{"formula": "TaMoN", "sg": "P4/nmm, tetragonal", "case": "lithium on the molybdenum site (Li_Mo), with 6.25% lithium", "xc": "DFT (r2SCAN)", "density of states N(E) averaged over approximately EF ± 0.4 eV [states/eV per atom]": 0.291}
{"formula": "YFeC", "sg": "P4_2/mmc, tetragonal", "case": "strontium on the yttrium site (Sr_Y), sublattice concentration 1/8", "xc": "hybrid DFT (HSE06)", "density of states N(E) averaged over approximately EF ± 0.4 eV [states/eV per atom]": 0.278, "spin polarisation of the electronic states near the Fermi level [%]": 11.97, "highest spin magnetic moment among all atomic sites [Bohr magnetons]": 2.651}
{"formula": "CsRb2IrO4", "sg": "I-4m2, tetragonal", "case": "neutral interstitial oxygen (O_i), pure-element reservoirs, 32-atom supercell", "xc": "MACE-MPA-0+D3(BJ) (machine-learned potential)", "formation energy [eV]": -0.68}
{"formula": "Mn2PAs", "sg": "Pmn21", "case": "neutral As vacancy, 32-atom cell, from the pure elements", "xc": "MACE-MPA-0 (machine-learned potential)", "formation energy [eV]": 2.19}
{"formula": "wurtzite ZnS", "case": "titanium on the zinc site (Ti_Zn), sublattice concentration 1/18", "observed": "undoped ZnS (2H, P63mc): band gap 3.91 eV (2 K, gap at Gamma)", "xc": "hybrid DFT (HSE06)", "theoretical max. energy gap near EF [eV]": 1.661, "theoretical energy separation between the highest filled and lowest empty states [eV]": 1.649, "net spin magnetization integrated over the cell [Bohr magnetons]": 2, "highest spin magnetic moment among all atomic sites [Bohr magnetons]": 1.557}
{"formula": "La2Ni3Zn5", "sg": "P-4m2", "case": "neutral Ni interstitial, 30-atom cell, from the pure elements", "xc": "DFT (LDA)", "remark": "doubtful: it includes the strain energy of another functional's geometry", "formation energy [eV]": -0.04}
{"formula": "Cu2Ge3O8", "sg": "C2/m, monoclinic", "case": "(100) facet, 9.6 Å thick layer", "xc": "hybrid DFT (HSE06)", "remark": "not the ground state", "ionisation energy [eV]": 7.49}
{"formula": "CsK2ScP2O8", "sg": "P-3m1, trigonal", "case": "calcium on the potassium site (Ca_K), sublattice concentration 1/4", "xc": "DFT-PBEsol", "remark": "doubtful", "net spin magnetization integrated over the cell [Bohr magnetons]": 0.424, "highest spin magnetic moment among all atomic sites [Bohr magnetons]": 0.360}